formula & system & method & remark & Bader atomic charge q(Ir) in the electronic ground state [e] & Bader atomic charge q(Ir) in the core-hole final state, hole charge counted [e] & initial-state ΔBE(Ir 4f7/2) range across like atoms (max − min) [eV] \\
\hline
Ir(111) with one fcc-bound O atom per four top-layer Ir atoms (2×2 periodicity) & surface Ir atom (bonded to O and 9 Ir, and to W of the adsorbate; 1.1 Å below the adsorbate-free surface's top heavy atom; one of 2 alike) beside reacted W(CO)6 (split into C4O4W (on Ir and O) and 2 × CO (on Ir)), surface concentration Γ = 0.98 nm⁻² & r2SCAN on r2SCAN+rVV10 geometries & other products may be lower & 0.13 & -0.02 & 0.20 \\